First-principles data

anatase TiO₂ (I4₁/amd), vanadium atom occupying a titanium lattice site, total magnetic moment 1 μB for q = +2 and 0 μB for q = +1 by r2SCAN meta-GGA (remark: the same atoms are lower as another defect; one charge would lose its carrier to a band; such barriers missed their lab check, and real ones can be far lower) -> height of the crossing point above the initial-state minimum in the configuration coordinate diagram, electron capture at q = +2 0.40 eV